DFT results

Compound  System  Method  Remark  log10 of the forward rate constant from the adsorbed state (s⁻¹) at 250 °C
amorphous SiO₂ surface bearing 4.1 OH groups per nm²  reaction [C2H3O2]* + TiCl4 → Cl* + [C2H3O2]TiCl3 at a full inhibitor layer of acetic acid (bound by AcOH + OH* → C2H3O2* + H2O; 3.4 per nm²), 1.45 nm² supercell, gas pressure 10 Pa  transition-state theory on rev-vdW-DF2//r²SCAN+rVV10  not checked against measurements; an unconfirmed saddle; one patch of a glass that a learned potential made; the slab has a lower form; with estimated vibrations  0.1
amorphous Si₃N₄ bearing 4.3 fluorine atoms and 4.3 NH groups per square nanometer  reaction F* + HfCl4 → Cl* + HfFCl3, 1.16 nm² supercell, gas pressure 10 Pa  transition-state theory on optB88-vdW//r²SCAN+rVV10  r2SCAN+rVV10 missed its lab check on sticking probabilities; its edge-sharing tetrahedra may be unusually reactive; one patch of a glass that a learned potential made; the slab has a lower form  1.3